First-principles data

r2SCAN meta-GGA predicts that a C dangling bond (backed by three Si) with added F near the interface of SiO2 on the polar faces of 4H-SiC (model 3) (0.9 Å into the 4H-SiC from interface 2, the C face, (000-1), of 4H-SiC against SiO2) (remark: one site in one model; the site was built around H, so may be tight; a lower structure may be missing; not checked against measurements) has a binding energy (positive if bound) relative to interstitial F 7.1 Å into the 4H-SiC (Fermi level at the VBM of 4H-SiC) of 4.25 eV and a binding energy (positive if bound) relative to interstitial F 7.1 Å into the 4H-SiC (Fermi level at mid-gap of 4H-SiC) of 4.05 eV.